Calculated properties

r²SCAN run on Ga3Ge (space group P63/mmc) finished: worst-axis ρ_0λ = 6.24 ×10⁻¹⁶ Ω m²
r²SCAN run on monoclinic rubidium tantalate finished: bulk modulus B_0 = 76 GPa